DFT results

* Au$_{2}$SiS$_{3}$ (space group Pnnm): r²SCAN+rVV10 shifted to the HSE06 gap zero-frequency electronic refractive index 2.53, high-frequency dielectric constant 6.40, 589 nm refractive index 2.72, double refraction at long wavelengths 0.198, Δn at 589 nm 0.144, direct optical absorption onset E$_{onset}$ at 1 μm⁻¹ 2.60 eV
* Zn$_{3}$Ni$_{2}$Ca$_{4}$ (space group C2/m): r2SCAN theoretical energy gap 0.00 eV
* Ca$_{7}$GeN$_{6}$ (space group Pbcn): r2SCAN theoretical energy gap 2.24 eV
* Sn$_{2}$InK$_{2}$Cl$_{7}$ (space group Imm2): r²SCAN+rVV10 occupied Sn 5s band centre relative to the VBM -5.11 eV, Sn 5p electron count per atom (filled states) 1.4, Cl 3p electron count per atom (filled states) 5.5, occupied Cl 3p band centre relative to the VBM -2.96 eV
* CoYSb$_{2}$ (space group P4/nmm): r2SCAN (remark: metallic, and in good metals electrons carry most of the heat) B/G ratio 1.77, longitudinal sound velocity v$_{L}$ 4.32 km/s, shear wave velocity 2.45 km/s, average sound velocity 2.73 km/s, Θ$_{D}$ 289 K, minimum lattice thermal conductivity 0.65 W m-1 K-1
* Ga$_{3}$ZnAg$_{2}$ (space group Pmm2): r2SCAN hyperbolic bandwidth 0.00 eV, interband ε$_{2}$ averaged over 800–2500 nm 81
* BeGeN$_{2}$ (space group Pna2$_{1}$): r²SCAN shifted to the HSE06 gap n (E ∥ a, λ = 589 nm) 2.18, b-axis refractive index at 589 nm 2.18, refractive index n$_{c}$ at 589 nm 2.22
* CoMnYP$_{2}$ (space group I$\bar{4}$m2): r2SCAN modulus of rigidity 113 GPa, elastic modulus (E) 272 GPa, Poisson's ratio 0.20, theoretical density 6.32 g/cm3, K 143 GPa, universal anisotropic index 0.59
* RaSb (space group P-62m): r²SCAN+rVV10 mean atoms-in-molecules (AIM) charge on Ra 1.33 e, mean atoms-in-molecules (AIM) charge on Sb -1.33 e
* AlBaH$_{4}$I (space group C2/m): r2SCAN electron effective mass along the b axis 0.48 m0, electron effective mass m$_{e}$* at 8° from c 0.49 m0, conduction-band effective mass 8° off the bc-plane normal 2.4 m0
* Au$_{2}$Ti$_{5}$Si$_{2}$ (space group Cmce): r2SCAN total DOS at the Fermi energy calculated with SOC 0.80 per eV per atom
* Ga$_{2}$SrBa$_{2}$ (space group Immm): r2SCAN V$_{zz}$(Ba) 5.00 ×10²¹ V/m², asymmetry parameter of the electric field gradient at Ba 0.17, size of the Ba NMR quadrupolar coupling C$_{Q}$ 28.5 MHz, highest Ba NQR frequency 14.3 MHz, V$_{zz}$(Sr) 8.96 ×10²¹ V/m², asymmetry parameter of the electric field gradient at Sr 0.52
* Ir6Sn5B2 (space group P-62m): r2SCAN modulus of rigidity 71.0 GPa, elastic modulus (E) 190 GPa, Poisson's ratio 0.34, theoretical density 13.7 g/cm3, K 192 GPa, universal anisotropic index 1.6
* SrAg2Ga3 (space group Cmcm): r2SCAN reflectance at 450 nm 64 %, reflectance at 550 nm 64 %, reflectance at 633 nm 62 %, reflectance at 650 nm 61 %
* ULiRbTe$_{3}$ (space group Cmcm): r²SCAN+rVV10 conduction-band density-of-states effective mass 6.5 m0, electron effective density of states (Nc) at 300 K 4.1e+20 per cm³, CB1–CB2 separation within the CBM spin channel 0.00 eV, hole effective mass 1.9 m0, hole density-of-states effective mass 1.7 m0, VB effective density of states at 300 K 5.8e+19 per cm³
* SnPtSrSi$_{2}$ (space group I4mm): HSE06 theoretical energy gap 0.00 eV